Crystal  Space group  System  Theory  Remark  Surface energy [J/m2]
orthorhombic LiFePtO$_{4}$(211)  Imma, no. 74  -  r²SCAN  may be polar  1.31
monoclinic BaMgPt$_{2}$O$_{6}$(001)  C2/m, no. 12  -  r²SCAN  -  0.84
monoclinic Na$_{3}$Mg$_{3}$Sc$_{3}$TeSe$_{8}$(13$\bar{2}$)  Cm, no. 8  -  r²SCAN  -  0.51
Be2InGa3Sn2As8  P2  (11-1) surface  r²SCAN  may be polar  0.85
monoclinic LiTl$_{2}$IrO$_{6}$(011)  P2$_{1}$/c, no. 14  -  r²SCAN  -  0.70
hexagonal Y$_{3}$GaN$_{2}$(0001)  P6$_{3}$/mmc, no. 194  -  r²SCAN  -  1.60
TlNbI6  R3  (01-15) surface  r2SCAN+rVV10  -  0.17
tetragonal La$_{4}$Bi$_{2}$O$_{3}$(113)  P4$_{2}$/nnm, no. 134  -  r2SCAN+rVV10  -  0.78